Simulation summary

r²SCAN+D3(BJ) run on Bi2Sb2S3Se3 (space group R3m), +1.5% uniaxial strain along [1-100] (remark: doubtful) finished: reciprocal of the direction-averaged inverse hole effective mass = 0.346 mₑ
LDA run on HfSSe, ultrathin sheet finished: reciprocal of the direction-averaged inverse hole effective mass = 0.180 mₑ
r²SCAN+rVV10 run on K2TaNbO6 (space group Fm-3m) (remark: doubtful) finished: reciprocal of the direction-averaged inverse hole effective mass = 1.457 mₑ
PBEsol run on Al3As2P (space group P3m1) finished: reciprocal of the direction-averaged inverse hole effective mass = 0.269 mₑ, Hill-averaged shear modulus GH = 41.43 GPa, Hill-averaged Young's modulus = 105.3 GPa, stiffness matrix element C11 = 140.2 GPa, stiffness matrix element C12 = 49.50 GPa